Simulation summary

According to PBEsol on HSE06 geometries, an O vacancy (charge 0; 1.9 Å into the amorphous SiO2 from the interface; nearest its centre are Si at 1.4 Å, Si at 1.4 Å and O at 2.4 Å) in a stack of (001)-oriented monoclinic HfO2 on amorphous SiO2 (remark: atoms' shifts narrowly missed their lab check; one small model of the interface) has an initial-state shift in the 1s binding energy of one oxygen atom caused by the defect centered 2.8 Å away of -0.05 eV, an initial-state shift in the 1s binding energy of one oxygen atom caused by the defect centered 3.1 Å away of 0.01 eV, an initial-state shift in the 1s binding energy of one oxygen atom caused by the defect centered 3.4 Å away of -0.07 eV, an initial-state shift in the 2p binding energy of one silicon atom caused by the defect centered 3.5 Å away of 0.04 eV, an initial-state shift in the 1s binding energy of one oxygen atom caused by the defect centered 3.6 Å away of 0.04 eV and an initial-state shift in the 4f binding energy of one hafnium atom caused by the defect centered 3.6 Å away of -0.04 eV. According to PBEsol on HSE06 geometries, Al on Ga's site with added H (charge +1; 6.3 Å into the amorphous InGaZnO4 from the interface; nearest its centre are O at 1.1 Å, H at 1.3 Å and Al at 1.3 Å) in a stack of amorphous SiO2 on amorphous InGaZnO4 (model 2) (remark: atoms' shifts narrowly missed their lab check; one small model of the interface; includes a wider rearrangement of the stack) has an initial-state shift in the 1s binding energy of one oxygen atom caused by the defect centered 3.0 Å away of -0.30 eV, an initial-state shift in the 2p binding energy of one gallium atom caused by the defect centered 3.0 Å away of 0.06 eV, a defect-induced ΔEB(O 1s) (initial state, averaged over 2 atoms 3.1 Å from the defect center) of 0.03 eV, an initial-state shift in the 2p binding energy of one gallium atom caused by the defect centered 3.1 Å away of 0.07 eV, an initial-state shift in the 1s binding energy of one oxygen atom caused by the defect centered 3.3 Å away of 0.02 eV and an initial-state shift in the 1s binding energy of one oxygen atom caused by the defect centered 3.5 Å away of 0.15 eV. At the PBEsol on HSE06 geometries level, interstitial H (charge +1; 4.9 Å into the amorphous Al2O3 from the interface; nearest its centre are H at 0.0 Å, O at 1.0 Å and O at 1.4 Å) in a stack of amorphous HfO2 on amorphous Al2O3 (remark: atoms' shifts narrowly missed their lab check; one small model of the interface) shows an initial-state shift in the 1s binding energy of one oxygen atom caused by the defect centered 1.0 Å away of 1.17 eV, an initial-state shift in the 1s binding energy of one oxygen atom caused by the defect centered 1.4 Å away of 0.94 eV, an initial-state shift in the 2p binding energy of one aluminum atom caused by the defect centered 2.2 Å away of 0.51 eV, a defect-induced initial-state Al 2p binding-energy shift for one atom 2.4 Å from the defect center (lower-valued of 2 site types at that distance) of 0.46 eV, an initial-state Al 2p BE shift due to the defect for the atom with the higher of 2 distinct values 2.4 Å from its center of 0.91 eV and a defect-induced initial-state O 1s binding-energy shift for one atom 2.6 Å from the defect center (lower-valued of 2 site types at that distance) of 0.34 eV. At the PBEsol on HSE06 geometries level, Si on C's site (charge 0; 0.2 Å into the amorphous SiO2 from the interface; nearest its centre are Si at 0.0 Å, O at 1.6 Å and Si at 2.2 Å) in a stack of 4H-SiC(1-100) with an overlayer of SiO2 (remark: atoms' shifts narrowly missed their lab check; one small model of the interface) shows an initial-state shift in the 1s binding energy of one oxygen atom caused by the defect centered 3.2 Å away of -0.17 eV, a defect-induced C 1s core-level binding energy shift (initial-state approximation, mean of 2 atoms at 3.3 Å from the defect centre, lower-valued of 2 groups there) of -0.10 eV, an initial-state contribution to the defect-induced C 1s binding-energy shift ΔEB, averaged over 3 atoms 3.3 Å from the defect center (algebraically higher of 2 distinct shifts at that distance) of -0.05 eV, an initial-state shift in the 1s binding energy of one oxygen atom caused by the defect centered 3.3 Å away of 0.13 eV, an initial-state shift in the 1s binding energy of one carbon atom caused by the defect centered 3.4 Å away of 0.17 eV and an initial-state shift in the 1s binding energy of one carbon atom caused by the defect centered 3.5 Å away of 0.06 eV. According to PBEsol on HSE06 geometries, an O vacancy with added 2 H (charge +4; 0.7 Å into the amorphous SiO2 from the interface; nearest its centre are O at 1.1 Å, Si at 1.5 Å and O at 1.6 Å) in a stack of orthorhombic Hf0.5Zr0.5O2(100) on amorphous SiO2 (remark: atoms' shifts narrowly missed their lab check; one small model of the interface; the alloy is an ordered stand-in; the passivant doesn't stay bonded at the defect) has an initial-state shift in the 1s binding energy of one oxygen atom caused by the defect centered 2.7 Å away of 3.30 eV, an initial-state shift in the 2p binding energy of one silicon atom caused by the defect centered 3.0 Å away of 1.87 eV, an initial-state shift in the 1s binding energy of one oxygen atom caused by the defect centered 3.1 Å away of 1.15 eV, an initial-state shift in the 1s binding energy of one oxygen atom caused by the defect centered 3.5 Å away of 1.44 eV, an initial-state shift in the 4f binding energy of one hafnium atom caused by the defect centered 3.7 Å away of 1.36 eV and an initial-state shift in the 2p binding energy of one silicon atom caused by the defect centered 3.9 Å away of 1.42 eV. At the PBEsol on HSE06 geometries level, interstitial H (charge -1; 4.5 Å into the amorphous SiO2 from the interface; nearest its centre are H at 0.0 Å, Si at 1.5 Å and O at 2.3 Å) in a stack of amorphous SiO2 capped with amorphous Al2O3 (remark: atoms' shifts narrowly missed their lab check; one small model of the interface) shows an initial-state shift in the 1s binding energy of one oxygen atom caused by the defect centered 2.9 Å away of -0.76 eV, an initial-state shift in the 2p binding energy of one silicon atom caused by the defect centered 3.1 Å away of -1.35 eV, a defect-induced initial-state O 1s binding-energy shift for one atom 3.2 Å from the defect center (lower-valued of 2 site types at that distance) of -0.87 eV, an initial-state O 1s BE shift due to the defect for the atom with the higher of 2 distinct values 3.2 Å from its center of -0.71 eV, an initial-state shift in the 2p binding energy of one silicon atom caused by the defect centered 3.3 Å away of -1.52 eV and an initial-state shift in the 2p binding energy of one silicon atom caused by the defect centered 3.4 Å away of -0.67 eV. According to PBEsol on HSE06 geometries, a Si dangling bond (backed by two Si and one Ge) (charge -1; 0.2 Å into the Si0.5Ge0.5 from the Si0.5Ge0.5/SiO2 interface at the channel's upper face; nearest its centre are Si at 0.0 Å, Si at 2.4 Å and Si at 2.4 Å) in a stack of HfO2/SiO2 on Si0.5Ge0.5(001) strained to Si (remark: atoms' shifts narrowly missed their lab check; one small model of the interface; the alloy is an ordered stand-in) has a defect-induced initial-state O 1s binding-energy shift for one atom 4.3 Å from the defect center (lower-valued of 2 site types at that distance) of -0.27 eV, an initial-state O 1s BE shift due to the defect for the atom with the higher of 2 distinct values 4.3 Å from its center of -0.20 eV and a defect-induced ΔEB(Si 2p) (initial state, averaged over 2 atoms 4.3 Å from the defect center) of -0.26 eV.